Formula, Symmetry, System, Theory, Hole eff. mass (directional harmonic avg.) [m₀]
Zr3Ge3N8, C2, -1% biaxial strain in the (100) plane, LDA, 1.020
MgGa2H8, P-3m1, -, rev-vdW-DF2, 1.253